According to r²SCAN-D4//ωB97X-D3(BJ), the gas-phase dissociative electron attachment e⁻ + SnCl4(OMe2) → SnCl3(OMe2) + Cl⁻ (remark: not checked against measurements) has a thermodynamic threshold (T = 0 K) of -0.21 eV.

At the RPBE ΔSCF on r²SCAN+rVV10 geometries level, a C atom (bonded to H, 2 C and Ru, and to Ti of the surface; C-C 1.44 Å, C-Ru 2.22 Å, C-surface Ti 2.52 Å) of intact adsorbed RuCp2 on bare C54-phase TiSi2(001) (adsorbed at a surface density of 0.64 × 10¹⁴ per cm²) (remark: not checked against measurements; the thin slab distorts; the surface is metastable, as it has a lower form; partly dissociated, with a bond stretched by over 18%) shows a C 1s core-electron binding energy shift (ΔCEBE) from C attached to H, 2 C and Ru in an isolated RuCp2 molecule after adding the work function of the surface without adsorbate of -1.24 eV.

According to r²SCAN+rVV10//rev-vdW-DF2, the reaction Ru(C6H6)(chd)* → Ru(cyclo[CH2CHCHCHCHCH])(C6H6)* + H* on Ru(0001) precovered with 10.1 H per nm² (1.59 nm² cell, chd: 1,3-cyclohexadiene) (remark: the same calculation in rev-vdW-DF2 missed its lab check on clean surfaces' barriers; the search may have missed a lower arrangement of the layer) has an activation barrier relative to the adsorbed reactant of 1.29 eV and a transition-state energy relative to that on the clean surface, both referenced to the gas phase of 0.26 eV.

At the DFT (PBEsol) level, perovskite CaTiO3 with 2 interstitial H and 1 Ca vacancy in 8 formula units (lowest arrangement found, stress-free, space group P1, pseudocubic axes a ≤ b ≤ c, single domain at 0 K and fixed strain) (remark: the same calculation in r2SCAN+rVV10 missed its lab check; seems to include a switch that may be irreversible; the cell is polar, so this may be a frozen ferroelectric's response; r2SCAN+rVV10 overestimates undoped CaTiO3's permittivity) shows a large-signal ε_r (E ∥ b, ±1 MV/cm) of 174, an induced dipole moment per unit volume along b at 1 MV/cm (dielectrically stiffer sense) of 10.73 μC cm⁻², a stored energy density ∫E dP from 0 to 1 MV/cm along b, on the stiffer side of the P–E curve of 4.55 J/cm³, a field-induced polarization at 1 MV/cm along b in the softer sense of 19.96 μC cm⁻² and an energy storage density at 1 MV/cm along b, in the softer direction of 8.95 J/cm³.

At the HSE06 on r²SCAN geometries level, an O atom (bonded to 2 Ga and 1 Zn; to 2 Ga and 2 Zn without the defect; 2.92 Å from the defect) at an O vacancy holding one H (charge +1; as H on metal; the missing O was bonded to 2 Ga and 1 Zn; nearest metals Ga at 1.8 Å, Zn at 2.2 Å, Ga at 2.8 Å, Ga at 3.1 Å and Ga at 3.3 Å) in amorphous Ga-Zn-O with Ga:Zn = 2:1 (remark: such values missed their lab check; a learned potential made the glass) shows a ¹⁷O quadrupole coupling C_Q (eQV_zz/h) of 5.32 MHz.

At the LC-ωPBE-D3(BJ)/SMD//B3LYP-D4 level, the cleavage of the Si–O bond by aqueous F⁻ in the Si(OH)3-OSi(OH)3 cluster model of SiO2 (3 additional explicit water molecules, 1 M etchant, associative mechanism) (remark: this method missed its lab check) shows a ΔG of the reactant complex vs. separated reactants (25 °C) of -1.1 kJ mol⁻¹, a relative Gibbs energy of TS1 (Si-F formation, 25 °C, separated reactants taken as zero) of 32.0 kJ mol⁻¹, a Gibbs free energy of the intermediate (adduct) relative to the separated reactants at 25 °C of 17.0 kJ mol⁻¹, a Gibbs energy of the Si–O cleavage transition state (TS2) at 25 °C measured from the reactants at infinite separation of 61.9 kJ mol⁻¹ and a relative Gibbs energy of the post-reaction complex (25 °C, separated reactants as zero) of 32.7 kJ mol⁻¹.

At the DFT (PBEsol) level, Lu-doped tetragonal (P42/nmc) Hf0.5Zr0.5O2 with Lu on 6.25% of cation sites and compensating vacancies on 1.56% of O sites (ε_xx = ε_yy = +2% referred to the polar phase's (111) plane, this phase's own lowest-energy orientation, one SQS realization, Hf15Zr15Lu2O63) (remark: the same calculation in r2SCAN+rVV10 missed its lab check; the tetragonal cell is distorted, and is tetragonal only on average) shows an average low-frequency dielectric constant at constant strain of 41.8, a static κ normal to the film at fixed strain, fourfold axis about 55° off the film normal of 26.6, a lowest principal low-frequency permittivity at constant strain, electronic plus ionic of 21.8, an intermediate principal low-frequency dielectric constant at constant strain, ionic plus electronic of 31.3 and a highest principal component of the static clamped-strain permittivity of 72.2.

At the r²SCAN+rVV10 level, Cu_2/1T-HfS2 (monolayer) (lowest-energy flat-lying configuration) shows a minimum Cu–Cu distance within the cluster of 2.43 Å, a shortest bond length to surface S of 2.16 Å, a Σq_Bader over the cluster atoms of 0.90 e, a Σm_Hirshfeld over the cluster atoms (spin only) of 0.0 μ_B and an E_adh (vs. isolated cluster at its as-adsorbed geometry, positive if bound) of 3.13 eV.